Task: estimate the DFT (PBEsol) result for a substitutional molybdenum impurity at the niobium site in orthorhombic TiNbAl6 [Cmmm, orthorhombic] (on 1 of 4 sublattice sites).
Answer: electronic DOS in a window of about ±0.4 eV centered on the Fermi energy 0.313 states/eV per atom

Q: What does r2SCAN meta-GGA give for the neutral germanium vacancy in orthorhombic Ta2SiGe [Pmm2, orthorhombic] (supercell of 32 atoms)?
A: The electronic DOS in a window of about ±0.4 eV centered on the Fermi energy is 0.416 states/eV per atom.

Q: What does DFT (PBE) give for a substitutional magnesium impurity at the gallium site (3-fold site) in trigonal GaAlNAs [P3m1, trigonal] (doped with 25% magnesium) (remark: doubtful)?
A: The electronic DOS in a window of about ±0.4 eV centered on the Fermi energy is 0.175 states/eV per atom.

Q: What does AM05 give for the neutral aluminum vacancy in rhombohedral GaAlPSb [R3m, rhombohedral] (-2.25% biaxial epitaxial strain on (0001) (ordered-phase indexing), 28-atom simulation cell)?
A: The electronic DOS in a window of about ±0.4 eV centered on the Fermi energy is 0.154 states/eV per atom.

Task: estimate the WC result for Ni substituting for Ru in RuB2 [Pmmn] (1 in 8).
Answer: electronic DOS in a window of about ±0.4 eV centered on the Fermi energy 0.303 states/eV per atom

Task: estimate the DFT (PBEsol) result for Al substituting for Sn in SnGe [F-43m] (25% Al).
Answer: electronic DOS in a window of about ±0.4 eV centered on the Fermi energy 0.299 states/eV per atom

Q: What does DFT (PBEsol) give for a substitutional carbon impurity at the nitrogen site (site 2 of 3) in hexagonal Ta4NbN5 [P-6m2, hexagonal] (doped with 20% carbon)?
A: The electronic DOS in a window of about ±0.4 eV centered on the Fermi energy is 0.270 states/eV per atom.

Q: What does AM05 give for a neutral niobium-on-silicon antisite defect (site 4 of 4) in orthorhombic TiNbSi4 [Amm2, orthorhombic] (supercell of 30 atoms)?
A: The electronic DOS in a window of about ±0.4 eV centered on the Fermi energy is 0.414 states/eV per atom.